Calculated properties

1. tetragonal BaPbZr2O6 (space group P4/mmm), uniaxial [110] strain of +3%, laterally clamped: PET-OMat-S (machine-learned potential) energy relative to the unstrained cell 10.35 meV/atom, uniaxial stress, positive in tension 7.178 GPa